Simulation summary

Compound; Space group; Method; Remark; Result
MoRu6Ga5; Immm; r²SCAN; -; "average Bader charge of Mo 0.96 e; average Bader charge of Ru -0.59 e; average Bader charge of Ga 0.52 e"
La3NiRh2InSn2; Amm2; r²SCAN; -; "reflectance (λ = 450 nm) 50 %; reflectance (λ = 550 nm) 53 %; reflectance (λ = 633 nm) 55 %; reflectance (λ = 650 nm) 56 %"
CuBeCr4S8; F-43m; r²SCAN; -; "Re εr at 633 nm wavelength 11; imaginary permittivity ε″ at 633 nm 4.9"
RbBe2InF8; C2/m; r²SCAN; -; "4p orbital population per Rb atom (occupied states) 6.0; VBM-referenced center of mass of the occupied Rb 4p partial DOS -6.28 eV; 5s orbital population per In atom (occupied states) 0.4; VBM-referenced center of mass of the occupied In 5s partial DOS -5.31 eV; 5p orbital population per In atom (occupied states) 0.5; VBM-referenced center of mass of the occupied In 5p partial DOS -3.58 eV"
Rh2AgB; P-3m1; r²SCAN; -; cell volume per atom 13 Å³ per atom
SrVO3; P4/mbm; r²SCAN+U; -; "valence-band hole effective mass within the ab plane 3.0 m_e; effective hole mass along the crystallographic c axis 4.9 m_e"
ScHfZnGa; P4mm; r²SCAN; -; "average Bader charge of Sc 1.39 e; average Bader charge of Hf 1.01 e; average Bader charge of Zn -1.12 e; average Bader charge of Ga -1.28 e"
CaV2O4; R3m; r²SCAN+U; -; "modulus of rigidity 46.4 GPa; modulus of elasticity 126 GPa; Poisson coefficient 0.36; crystal density 4.04 g/cc; bulk modulus under hydrostatic loading 148 GPa; universal anisotropy index A^U 0.56"
Na3PrAc2Te6; C2/m; r²SCAN+rVV10 shifted to the HSE06 gap; 4f levels left out; "theoretical excess of the optical onset over the energy gap 0.68 eV; energy at which direct absorption first reaches 10 per micrometre 2.83 eV; direct absorption coefficient at 589 nm 0.00 per μm; theoretical maximum power conversion efficiency of a 0.5 μm thick solar cell from direct absorption 8.1 %"
Tl2Rh2USe6; C2/m; r²SCAN+rVV10; -; N(EF) 0.27 per eV per atom
TaMo2Si6; C222; r²SCAN; -; "mean Bader atomic volume of tantalum 13.4 Å3; mean Bader atomic volume of molybdenum 14.4 Å3; mean Bader atomic volume of silicon 13.5 Å3"
GaZrTe; P4/nmm; r²SCAN; -; "5s orbital population per Te atom (occupied states) 1.7; normalized first moment of the occupied Te 5s projected density of states about EF -11.85 eV; 5p orbital population per Te atom (occupied states) 4.3; normalized first moment of the occupied Te 5p projected density of states about EF -3.56 eV"
Sr7CaCoFe7O24; R3m; r²SCAN+U; -; "Sr 4d partial density of states at the Fermi level per eV per Sr atom 0.002; Ca 3d partial density of states at the Fermi level per eV per Ca atom 0.002; Co 3d partial density of states at the Fermi level per eV per Co atom 0.13; Fe 3d partial density of states at the Fermi level per eV per Fe atom 0.099; O 2p partial density of states at the Fermi level per eV per O atom 0.14"
TmPdSn; Pnma; r²SCAN; -; resistivity × MFP, worst axis 26.8 ×10⁻¹⁶ Ω m²
SrTeO4; I41/a; r²SCAN + SOC; -; r2SCAN band gap with spin-orbit coupling 3.15 eV
CuFeRhS4; P4_122; r²SCAN; -; ΔEf -0.5 eV atom⁻¹
TlNpWO6; Cm; r²SCAN+U; -; "principal component of the electric field gradient at the tungsten site -28.0 ×10²¹ V/m²; asymmetry parameter of the electric field gradient at W 0.35"
Ti4V2Si3C3; C2/c; r²SCAN; -; "mean Bader atomic volume of titanium 9.0 Å3; mean Bader atomic volume of vanadium 9.0 Å3; mean Bader atomic volume of silicon 19.1 Å3; mean Bader atomic volume of carbon 11.8 Å3"
CuGaAl4Se8; P-42m; r²SCAN shifted to the HSE06 gap; -; "refractive index perpendicular to the c axis at 589 nm 2.56; refractive index nc at 589 nm 2.65"
Ti3NiZn2; P4mm; r²SCAN; -; net magnetization 0.0 μB/atom
SrHgCd; P-6m2; r²SCAN; -; resistivity × MFP, worst axis 16.2 ×10⁻¹⁶ Ω m²
YScO3; P6_3cm; r²SCAN; -; "principal component of the electric field gradient at the scandium site -7.47 ×10²¹ V/m²; asymmetry parameter of the electric field gradient at Sc 0.01; Sc NQCC (absolute value) 39.8 MHz; highest NQR transition frequency for Sc 8.52 MHz"
Sr3Ni2Ga3; C2/m; r²SCAN; -; "3d orbital population per Ni atom (occupied states) 9.0; normalized first moment of the occupied Ni 3d projected density of states about EF -1.78 eV; 4s orbital population per Ga atom (occupied states) 1.6; normalized first moment of the occupied Ga 4s projected density of states about EF -6.03 eV; 4p orbital population per Ga atom (occupied states) 2.7; normalized first moment of the occupied Ga 4p projected density of states about EF -1.69 eV"
Pd4CuAs2; P4/mmm; r²SCAN; -; ΔEf -0.2 eV atom⁻¹
Li3Co3(PO4)4; P1; HSE06; -; "max. abs. magnetic moment per Co atom (within atomic spheres) 3.14 μB; max. abs. magnetic moment per O atom (within atomic spheres) 0.11 μB"
Mn2Ti3W(PO4)6; R3; r²SCAN+U; -; cell volume per atom 13 Å³ per atom
Ag3TeSe3Cl; R3m; r²SCAN+rVV10; -; energy separation between the two highest valence bands 0.44 eV
LiCaBi; P-62m; r²SCAN+rVV10; -; theoretical band gap 1.1 eV
TlYCl4; C2/c; r²SCAN+rVV10; -; cell volume per atom 30 Å³ per atom
Li3CuNp2S6; C2/m; r²SCAN; -; "[101] hole mass 3.1 m_e; hole effective mass along the b axis 4.2 m_e; [10−1] hole mass 6.1 m_e"
V5Al; Cmmm; r²SCAN; -; "d ln μ/d ln V of the magnetic moment μ 3.05; bulk modulus under hydrostatic loading 144 GPa"
ScZrTi; P-3m1; r²SCAN; -; "Drude plasma frequency 2.94 eV; rms Fermi velocity ⟨v_F²⟩^(1/2) 3.07 ×10⁵ m/s; resistivity–mean free path product (ρλ) 18.6 ×10⁻¹⁶ Ω m²; minimum plasma energy ħω_p 1.85 eV; ωp,max 3.36 eV; ρ0λ along the best axis 14.5 ×10⁻¹⁶ Ω m²"